DFT results

compound; symmetry; case; functional; remark; result
Cs2MoOBr5; I4mm; substitutional N on the O site, sublattice concentration 1/4; hybrid DFT (HSE06); doubtful; theoretical largest eigenvalue gap in the neighborhood of the Fermi level 1.633 eV
Sr3CaMgIn3; R3m; -; DFT (PBEsol); -; formation energy per atom -0.38 eV per atom